[r²SCAN] Sn2GaPd3 (Cmcm): CIE 1976 lightness = 81, CIELAB a* = 2, b* coordinate in CIELAB colour space = 4, C*_ab = 5
[r²SCAN] Ag3RhCa2 (R-3m): CIE 1976 lightness = 85, CIELAB a* = -3, b* coordinate in CIELAB colour space = 0.00, C*_ab = 3
[r²SCAN] Au2AgSn (Pmmn): CIE 1976 lightness = 87, CIELAB a* = -1, b* coordinate in CIELAB colour space = 0.00, C*_ab = 1
[r²SCAN] Zr6AlN4 (Cmcm): CIE 1976 lightness = 76, CIELAB a* = 4, b* coordinate in CIELAB colour space = 1, C*_ab = 4
[r2SCAN+rVV10] Bi2La4SeS (Imma): CIE 1976 lightness = 63, CIELAB a* = -3, b* coordinate in CIELAB colour space = -6, C*_ab = 7
[r²SCAN] PtTa4Zr9 (P6_3/mmc): CIE 1976 lightness = 79, CIELAB a* = 3, b* coordinate in CIELAB colour space = 2, C*_ab = 4
[r²SCAN] InPt3Y2Si4 (P-4m2): CIE 1976 lightness = 72, CIELAB a* = 2, b* coordinate in CIELAB colour space = -2, C*_ab = 2
[r²SCAN] Al3GaNi2 (P-4m2): CIE 1976 lightness = 77, CIELAB a* = 11, b* coordinate in CIELAB colour space = 14, C*_ab = 18
[r²SCAN] Nb5Si3B (P6_3/mcm): CIE 1976 lightness = 78, CIELAB a* = 0.00, b* coordinate in CIELAB colour space = 5, C*_ab = 5
[r2SCAN+rVV10] WMo2Te4S2 (P3m1): CIE 1976 lightness = 69, CIELAB a* = 7, b* coordinate in CIELAB colour space = -2, C*_ab = 7
[r²SCAN] Cu4Zr3Si4 (Immm): CIE 1976 lightness = 77, CIELAB a* = -1, b* coordinate in CIELAB colour space = -2, C*_ab = 2
[r²SCAN] Y2Mg2Ru (I4/mmm): CIE 1976 lightness = 81, CIELAB a* = 0.00, b* coordinate in CIELAB colour space = 2, C*_ab = 2
[r2SCAN+rVV10] Sn5AsSe4 (I4/m): CIE 1976 lightness = 85, CIELAB a* = -4, b* coordinate in CIELAB colour space = -1, C*_ab = 4
[r²SCAN] LaPdSn3 (Cmmm): CIE 1976 lightness = 78, CIELAB a* = 2, b* coordinate in CIELAB colour space = 3, C*_ab = 3
[r²SCAN] Sr3CaMg8 (R3m): CIE 1976 lightness = 90, CIELAB a* = -2, b* coordinate in CIELAB colour space = 21, C*_ab = 21
[r2SCAN+rVV10] Bi3Nd5 (P6_3/mcm): CIE 1976 lightness = 68, CIELAB a* = 5, b* coordinate in CIELAB colour space = -5, C*_ab = 7
[r2SCAN+rVV10] Y8Ge3TeSe4 (R-3m): CIE 1976 lightness = 65, CIELAB a* = 1, b* coordinate in CIELAB colour space = 2, C*_ab = 3
[r2SCAN+rVV10] Bi2AgSr2 (C2/m): CIE 1976 lightness = 71, CIELAB a* = 2, b* coordinate in CIELAB colour space = 5, C*_ab = 6
[r²SCAN] Cr3V5 (P4/mmm): CIE 1976 lightness = 80, CIELAB a* = -2, b* coordinate in CIELAB colour space = 1, C*_ab = 2
[r²SCAN] type-I clathrate Ba4Si23: CIE 1976 lightness = 64, CIELAB a* = -1, b* coordinate in CIELAB colour space = -15, C*_ab = 15
[r²SCAN] Ga12Ni6Sr (R-3m): CIE 1976 lightness = 81, CIELAB a* = 1, b* coordinate in CIELAB colour space = 2, C*_ab = 2
[r2SCAN+rVV10] RhCaB (P4/nmm): CIE 1976 lightness = 74, CIELAB a* = 0.00, b* coordinate in CIELAB colour space = 23, C*_ab = 23
[r²SCAN] Fe2NiB2 (P4/mbm): CIE 1976 lightness = 77, CIELAB a* = 1, b* coordinate in CIELAB colour space = -1, C*_ab = 1
[r²SCAN] Ca2Ag4Zn3Ga (P-4m2): CIE 1976 lightness = 93, CIELAB a* = -1, b* coordinate in CIELAB colour space = 5, C*_ab = 5
[r²SCAN] SnPtY2 (P2_1/m): CIE 1976 lightness = 77, CIELAB a* = -2, b* coordinate in CIELAB colour space = 12, C*_ab = 12
[r²SCAN] Ga3WTi4 (I4/mmm): CIE 1976 lightness = 78, CIELAB a* = 2, b* coordinate in CIELAB colour space = 0.00, C*_ab = 2
[r²SCAN] GaCoTa (P-62m): CIE 1976 lightness = 79, CIELAB a* = 0.00, b* coordinate in CIELAB colour space = 1, C*_ab = 1
[r²SCAN] Sn2Rh5Ge (Pbam): CIE 1976 lightness = 81, CIELAB a* = 0.00, b* coordinate in CIELAB colour space = 6, C*_ab = 6
[r2SCAN+rVV10] BiPt4Te8 (R-3m): CIE 1976 lightness = 80, CIELAB a* = -2, b* coordinate in CIELAB colour space = 3, C*_ab = 3
[r²SCAN] copper (Cu): CIE 1976 lightness = 85, CIELAB a* = 0.00, b* coordinate in CIELAB colour space = 8, C*_ab = 8
[r²SCAN] Al5NiLa3 (P-62m): CIE 1976 lightness = 80, CIELAB a* = 1, b* coordinate in CIELAB colour space = -2, C*_ab = 2
[r²SCAN] Rh6LaGe3Sb (P-6m2): CIE 1976 lightness = 77, CIELAB a* = 0.00, b* coordinate in CIELAB colour space = 2, C*_ab = 2